Simulation summary

[HSE06 on r2SCAN geometries] amorphous In-Ga-Zn oxide (In:Ga:Zn = 1:3:2), O atom (bonded to 1 In, 1 Ga and 2 Zn at 1.90 to 2.33 Å), defect-free, quenched sample 6 (remark: such values missed their lab check; a learned potential made the glass): quadrupole coupling C_Q of ¹⁷O = 4.70 MHz
[rev-vdW-DF2] W(110) with no preadsorbed species, band of the antisymmetric deformation of CH3 bonded to C (4 modes per cell) at the reacting site after the step Ru(dmbd)(CO)3 → Ru(dmbd)(CO)2* + CO* (dmbd = 2,3-dimethylbutadiene), A_cell = 1.1 nm² (remark: not checked against measurements; the product may have lower forms): infrared intensity (per cell, field normal to the surface) = 13 km/mol
[r²SCAN] a-Ga2O3, Ga atom (with a share of the trapped electrons; neighbours O at 1.85, 1.93 and 1.99 Å; nearest metal Ga at 2.47 Å; 1.46 Å from the defect) at an O vacancy with one H 2.4 Å away (charge -1; as H on metal; the missing O was bonded to 4 Ga; the metals nearest to the vacant site are Ga at 1.2 Å, Ga at 1.5 Å, Ga at 3.2 Å, Ga at 3.4 Å and Ga at 3.4 Å) (remark: a learned potential made the glass; metals trap two of the electrons): gain of s electrons in the atom's sphere (relative to the same atom without the defect) = 0.08
[RPBE-D3//r2SCAN+rVV10] F2 on GaN(0001) with 75% of top Ga sites capped by NH2 and 25% by NH3, intact molecule, surface coverage 0.95 nm^-2 (remark: not checked against measurements; the slab has an unscreened polarization field; at best metastable, as a reacted form is lower in r2SCAN+rVV10): adsorption energy (negative if bound) = -0.13 eV
[r2SCAN on r2SCAN+rVV10 geometries] H/Ru(0001) (1 ML, fcc hollow), surface Ru atom (bonded to 2 H and 9 Ru, and to Si of the adsorbate; level with the adsorbate-free surface's top heavy atom; one of 2 alike) beside intact adsorbed SiH2, θ = 0.99 nm⁻² (remark: a bond of the surface opens): Bader charge of Ru (ground state) = -0.17 e, Bader charge of Ru (with the core hole, counting its charge) = -0.46 e, range of the initial-state Ru 3d5/2 shifts over the like atoms (highest less lowest) = 0.06 eV
[HSE06] zinc-blende GaAs (F-43m), O on As's site next to Sn on Ga's site, charge +1, spin 1/2, about C3v symmetry, nucleus: As with 3 Ga at 2.46 to 2.47 Å and 1 Sn at 2.61 Å, 2.61 Å from the atom with the most spin, mean of 3 alike (remark: this charge is never the stable one; the isotropic part lacks core polarization; in a test radical the isotropic part was over 25% off the all-electron value): principal ⁷⁵As hyperfine value (smallest in size) = -13.8 MHz, principal ⁷⁵As hyperfine value (middle in size) = -19.1 MHz, principal ⁷⁵As hyperfine value (largest in size) = 76.3 MHz
[r2SCAN-D4/SMD//B3LYP-D4 with no outer waters] aqueous-phase redox equilibrium [TeOF(OH)4]⁻ + 2 e⁻ + 2 H⁺ ⇌ [TeOF(OH)2]⁻ + 2 H2O (remark: the same calculation in ωB97M-V/SMD missed its lab check; the method's mean absolute error on like measurements is 0.26 V): standard reduction potential vs SHE = 0.91 V
[finite-field PBEsol] Si0.5Ge0.5(100) with OH on the Si atom and H on the Ge atom of every dimer, alternating sides along the row, those unreacted Ge-H bonds that were held in place (3 per cell) around the step O-H* + Hf(NMe2)4 → O-Hf(NMe2)3* + HNMe2, A_cell = 1.2 nm² (remark: not checked against measurements; one random arrangement of the alloy; the product may have lower forms; each bond is taken as a local mode): summed infrared intensity of their stretches (after the step, field normal to the surface) = 63 km/mol
[r2SCAN molecular dynamics] hydroxylated monoclinic HfO2(-111) (2.3 terminal and 2.3 bridging OH per nm²) with OH replaced by Cl at 3.1 per nm², recoil ejection of HfCl from the surface, 24.47 eV recoil along the outward surface normal applied to HfCl as a unit, bridging ligands included, 6 Hf-O, 1 Hf-Cl and 1 Cl-Hf surface bonds, Hf 2.51 Å beneath the topmost atom, 1.31 nm² supercell, T = 0 K, single MD trajectory: gain in potential energy (at 11.8 fs) = 1.87 eV, gain in potential energy (at 22.3 fs) = 3.76 eV, gain in potential energy (at 35.8 fs) = 5.45 eV, gain in potential energy (at 47.8 fs) = 6.92 eV, gain in potential energy (at 62.8 fs) = 8.20 eV, gain in potential energy (at 77.8 fs) = 8.86 eV
[HISS] Pt on Si's site with added H near the interface of SiO2 on Si(001) (model 3), 3.4 Å into the Si from interface 1 (remark: one site in one model; not checked against measurements): passivation reaction energy (negative if exothermic) exchanging atoms with H2 molecules (Fermi level at mid-gap of Si) = -0.09 eV
[rev-vdW-DF2] the reaction Rh(hfac)(CO)2(g) + 5/2 O2(g) → Rh(s) + 5/2 CF2O(g) + 2 CO2(g) + 5/2 CO(g) + HF(g), hfac: hexafluoroacetylacetonate (remark: this method missed its lab check, putting depositions too far uphill): electronic reaction energy = -8.47 eV, reaction free energy with each gas at 1 bar (200 °C) = -12.00 eV, reaction free energy with each gas at 1 bar (300 °C) = -12.69 eV, reaction free energy with each gas at 1 bar (400 °C) = -13.37 eV
[optB88-vdW//rev-vdW-DF2] the reaction PtCl2(CO)2* → PtCl2(CO)* + CO* on Si-terminated PtSi(011) (axes b < a < c) precovered with 3.8 N(CH3)2 per nm², 1.58 nm² cell (remark: the same calculation in rev-vdW-DF2 missed its lab check on clean surfaces' barriers; an adsorbed state may be short-lived; it may split as it lands; DFT didn't follow the whole path): activation barrier from the adsorbed reactant = 0.39 eV
[rev-vdW-DF2] unfunctionalized AlN(10-10), ordered monolayer of the phosphonic acid C12H24F3O3P (R-PO(OH)2 → RPO3H* + H*, R = 12,12,12-trifluorododecyl, H* on a surface anion), molecules packed at 2.59 per nm², 2 to a cell (remark: protons moved, so the layer isn't quite the equation's product): number of gauche bonds in the tails = 0 per cell, mean number of bonds to the surface = 2 per molecule, mean bond length from the molecule's O to the surface's Al = 1.75 Å
[PBEsol] Si(100)-(2×1), with one H on each dimer atom, band of the umbrella of CH3 bonded to O (2 modes per cell) at the reacting site after the step Si-H* + SiPh(OMe)3 → Si-SiPh(OMe)2* + MeOH, 1.2 nm² cell (remark: the product may have lower forms): harmonic wavenumber (intensity-weighted mean) = 1393 cm-1
[r2SCAN+rVV10] a shorted capacitor of wurtzite Al0.67Sc0.33N (0001) between Ti-ended TiN(111) electrodes, 8 cation planes thick, ordered alloy with zigzag chains of the rarer cation, rock-salt TiN strained to fit the film, abrupt single-domain model, with 1/3 N removed and 1/3 O added for each outermost cation at its top interface, polarized toward the top interface, at the interface that the polarization points toward (remark: not checked against measurements; the electrode is strained by up to 5.6%): areal density of contacts from the film's Sc to the electrode's Ti = 21.7 per nm², shortest length of contacts from the film's Sc to the electrode's Ti = 2.78 Å, mean length of contacts from the film's Sc to the electrode's Ti = 3.68 Å, areal density of contacts from the film's Al to the electrode's Ti = 21.7 per nm², shortest length of contacts from the film's Al to the electrode's Ti = 2.94 Å, mean length of contacts from the film's Al to the electrode's Ti = 2.99 Å
[HSE06-D3(BJ)//r2SCAN+rVV10] α-cristobalite SiO2(101) surface with 4.9 single silanol groups/nm², reaction Zn-O-H* + Ti(OMe)4 → Zn-O-Ti(OMe)3* + MeOH (next cycle's ligand exchange; following O-H* + ZnMe2 → O-ZnMe* + CH4 and then O-ZnMe* + H2O → O-Zn(OH)* + CH4; the grafted Zn is bonded to one O and one OH of the surface), lateral cell size 1.63 nm²: lowest unoccupied level of the slab (after the step, with any gaseous product gone, relative to vacuum) = -1.65 eV
[DD-PBE0 on HSE06 geometries] B4 OZn, Te dopant on an O site, charge +1, spin 1/2, about C1 symmetry, nucleus: Zn with 3 O at 1.94 to 1.95 Å and 1 Te at 2.64 Å, 2.64 Å from the atom with the most spin: quadrupole coupling eQVzz/h of ⁶⁷Zn = 37.0 MHz, net spin on the atom (in its Voronoi cell) = 0.063 electrons
[HSE06 ΔSCF on r2SCAN geometries] amorphous indium gallium oxide with an atomic In:Ga ratio of 1:5, O atom (neighbours Ga at 1.89 Å (which has 5 O), Ga at 1.91 Å (4 O), In at 2.20 Å (5 O); 2.2 Å from the defect) at an O vacancy holding one H (charge +1; as H on metal; the missing O was bonded to 3 Ga; nearest metals Ga at 1.9 Å, Ga at 2.1 Å, Ga at 2.4 Å, Ga at 3.4 Å and Ga at 3.6 Å) (remark: not checked against measurements; a learned potential made the glass; includes a lasting rearrangement of the glass; without the cell's charged background, about 0.2 eV higher per unit of positive charge): core-level O 1s binding-energy shift (relative to its element's mean in the defect-free film) = 0.22 eV
[rev-vdW-DF2] single Nb adatom on one-layer MoSe2 (remark: the same calculation in r2SCAN+rVV10 missed its lab check on metal adatoms; a closer site of lower spin may have been missed): adsorption energy from the free atom (negative if bound) = -2.450 eV
[r²SCAN] excess oxygen atom in a-Ti38B25N37, one amorphous cell, bottleneck saddle of the minimum-barrier percolation path, B 1.39 Å, Ti 1.92 Å, Ti 1.99 Å nearby, zero-point energy excluded (remark: not checked against measurements; a cell of the glass isn't fully settled; the settled glass's own saddles weren't calculated, which makes the barrier unsure; for H in metallic glasses such barriers are mostly above the measured ones; a learned potential made the glass): activation energy of permeation (per atom, from triplet O2 gas) = -1.83 eV, activation energy of diffusion = 2.96 eV
[r²SCAN] amorphous gallium zinc oxide with an atomic Ga:Zn ratio of 5:1, O atom (bonded to 3 Ga; 3.56 Å from the defect) at interstitial H (charge +1; as a hydroxyl; nearest metals Ga at 2.5 Å, Ga at 2.5 Å, Ga at 2.8 Å, Zn at 3.1 Å and Zn at 3.3 Å) (remark: not checked against measurements; a learned potential made the glass; without the cell's charged background, about 0.2 eV higher per unit of positive charge; with the core hole its sign may differ): initial-state O 1s binding-energy shift (relative to its element's mean in the defect-free film) = 0.28 eV, initial-state O 1s binding-energy shift (relative to the same atom without the defect) = 0.16 eV
[HSE06+D3(BJ)] an O vacancy with added N near the interface of amorphous HfO2 on monolayer WS2, 1.1 Å into the amorphous HfO2 from interface 1 (remark: one site in one model): net spin moment (charge state 0) = 1 μB, length of the N atom's shortest bond, to Hf (charge state 0) = 2.125 Å, intrinsic atomic orbital (IAO) charge of the N atom (charge state 0) = -0.72 e, largest Hirshfeld spin of one atom, on N (charge state 0) = 0.72 μB
[r2SCAN on r2SCAN+rVV10 geometries] hydroxylated hexagonal La2O3(0001) (10.0 OH/nm²), Si atom (in C3H9Si; bonded to 3 C, and to O of the surface) of reacted SiMe3Cl (split into C3H9Si (on O) and Cl (on La)), θ = 0.83 nm⁻² (remark: one of several forms of this termination; the surface is metastable, as it has a lower form; other products may be lower; a little less sure, as it converged slowly): Bader charge of Si (with the core hole, counting its charge) = 2.26 e, adsorbate's gain of Bader electrons with the core hole (which overstates the charge transfer) = 0.27
[PBEsol on r2SCAN+rVV10 geometries] ferroelectric o-phase (Pca21) Hf0.5Zr0.5O2 (001) layer between two grounded Ti-terminated TiN (111) contacts, 8 cation planes thick, ordered alloy, rock-salt TiN strained to fit the film, abrupt single-domain model, polarization counted from cubic fluorite, with W in place of all the outermost cations and 1 O added for each outermost cation at its top interface, at the top electrode (remark: the same calculation in r2SCAN+rVV10 missed its lab check; sensitive to spin; includes any change in the interface's bonding): change in the electron barrier on polarization switching (pointing away from the electrode minus toward it) = -0.09 eV